{"compound": "Mo2IrCo", "space_group": "P4/mmm", "system": "Mn substituting for Co, 1 in 8", "method": "r2SCAN meta-GGA", "unit cell dimension a [angstrom]": 2.704, "c [angstrom]": 7.534, "mean distance between the dopant and its 12 nearest neighbours [angstrom]": 2.648, "change in cell volume per atom [%]": 0.119}
{"compound": "Zr4NbZn3", "space_group": "P4/mmm", "method": "r2SCAN meta-GGA", "unit cell dimension a [angstrom]": 3.394, "c [angstrom]": 13.16}